First-principles data

Sr2Cu3O4Cl2 [I4/mmm] (on the lattice of Sr2Cu3O4Br2) was studied in PBEsol, where its spin polarization near E_F equals 9.35 %.
AgIn [P-6m2] (+3% biaxial strain in the (0001) plane) was studied in PBEsol, where its frequency of the lowest Γ-point optical mode (negative values denote imaginary frequencies) equals 77.53 cm⁻¹.
NiPtCoFe [Pmmm, No. 47] (under biaxial strain of +2% in the (001) plane) was studied in PBEsol, where its cell length a equals 3.663 Å, its unit cell dimension b equals 3.687 Å, its c-axis lattice parameter equals 3.621 Å, its mass per unit volume equals 12.51 g/cc, its ⟨d_NN⟩ equals 2.575 Å and its minimum first-shell distance around Fe equals 2.575 Å.
Within PBEsol, Ni₂RuGe [Fm3̄m, No. 225] is found to have a mass per unit volume of 10.05 g/cc, a ⟨d_NN⟩ of 2.499 Å, a cell length a of 5.772 Å and an average distance from the Ge site to its 8 nearest neighbors of 2.499 Å.